Simulation summary

Calculations on Al0.6Ti0.4O1.7/InGaAs2 with dielectric-dependent PBE0 (remark: a learned potential made the glass; this method failed its lab check) yield a computed Eg (insulator) of 5.853 eV.
Calculations on amorphous Hf1O1.71N0.19 on Si with dielectric-dependent PBE0 (remark: a learned potential made the glass; this method failed its lab check) yield a computed Eg (insulator) of 5.297 eV.
Calculations on Ta0.8Dy0.2O2.3/4H-SiC with dielectric-dependent PBE0 (remark: a learned potential made the glass; 4f levels left out) yield a computed Eg (insulator) of 5.625 eV.
Calculations on BaO/InAs with dielectric-dependent PBE0 (remark: a learned potential made the glass; this method failed its lab check) yield a computed Eg (insulator) of 3.697 eV.
With dielectric-dependent PBE0, we obtain for Ta0.7Ti0.3O2.35/GaN (remark: a learned potential made the glass) a computed Eg (insulator) of 5.200 eV.
With dielectric-dependent PBE0, we obtain for amorphous Sr0.9Ta0.1O1.15 on 4H-SiC (remark: a learned potential made the glass) a computed Eg (insulator) of 4.391 eV.
Calculations on Ga0.9Zr0.1O1.55/4H-SiC with dielectric-dependent PBE0 (remark: a learned potential made the glass) yield a computed Eg (insulator) of 4.924 eV.
Calculations on Hf0.6Al0.4O1.8/single-layer MoTe2 with dielectric-dependent PBE0 (remark: a learned potential made the glass; this method failed its lab check) yield a computed Eg (insulator) of 6.584 eV.